Simulation summary

Within r2SCAN+rVV10//rev-vdW-DF2, the reaction Rh(cyclo[CCHCHCHCH])(C2H4)2* → Rh(C2H4)2* + cyclo[CCHCHCHCH]* on Rh(100) (remark: the same calculation in rev-vdW-DF2 missed its lab check; an adsorbate's ring lies on the surface, and has nearly left its metal; the saddle has no imaginary mode on a rigid slab) is found to have an Ea from the adsorbed reactant of 0.55 eV.
Within RPBE//rev-vdW-DF2, the reaction Ni(tmeda)Cl2* → Ni(tmeda)Cl* + Cl* on Al/Ni-terminated NiAl(110) precovered with 3.0 CH3CH(CH2)CH3 per nm² (1.64 nm² cell, tmeda: tetramethylethylenediamine) (remark: the barrier may be far too high, as the path may not begin at the reactant's lowest pose; may be bound too weakly, as this method favours another spin; the reactant is unbound in this method, so this means little) is found to have an Ea from the adsorbed reactant of 1.70 eV.
the reaction MoHCp(CO)3* → MoHCp(CO)2* + CO* on Mo(110) precovered with 9.1 NH per nm² (surface cell area 1.75 nm²) was studied in optB88-vdW//rev-vdW-DF2 (remark: the same calculation in rev-vdW-DF2 missed its lab check on clean surfaces' barriers; an adsorbed state may be short-lived; it may split as it lands; the layer has a lower arrangement that the search missed), where its Ea from the adsorbed reactant equals 0.24 eV.
Within rev-vdW-DF2, the elementary step HCOOH* → HCO* + OH* over Ir(111) in the presence of 2.9 preadsorbed PF₃ species per nm² (surface cell area 1.03 nm²) (remark: this method missed its lab check on clean surfaces' barriers) is found to have an Ea from the adsorbed reactant of 0.44 eV, a reverse activation energy relative to the separately adsorbed products of 0.29 eV and a TS energy shift, covered minus clean surface, gas-referenced of 0.04 eV.
the reaction Ru(C2H5)Cp(CO)2* → Ru(C2H4)Cp(CO)2* + H* on Ru(0001) precovered with 10.1 O per nm² (surface cell area 1.59 nm²) was studied in RPBE//rev-vdW-DF2 (remark: the reactant is unbound in this method, so this means little; the top lies below the separated reactants or products), where its Ea from the adsorbed reactant equals -0.71 eV.
the reaction Al(CH3)3* → Al(CH3)2* + CH3* on Al-terminated θ-CuAl2(001) precovered with 3.8 (Cp) per nm² (surface cell area 1.83 nm²) was studied in r2SCAN+rVV10//rev-vdW-DF2 (remark: the same calculation in rev-vdW-DF2 missed its lab check on clean surfaces' barriers; the surface itself rearranges; the barrier may be far too high, as the path may not begin at the reactant's lowest pose; the layer rearranges into a higher form than its reference, and a lower one may exist; the search may have missed a lower arrangement of the layer), where its Ea from the adsorbed reactant equals 1.55 eV.
the bond-breaking step that turns adsorbed CHCCHCC into adsorbed CHCCCC plus hydrogen adatom on Al/Ru-terminated RuAl(110) was studied in optB88-vdW//rev-vdW-DF2 (remark: the same calculation in rev-vdW-DF2 missed its lab check), where its Ea from the adsorbed reactant equals 1.51 eV.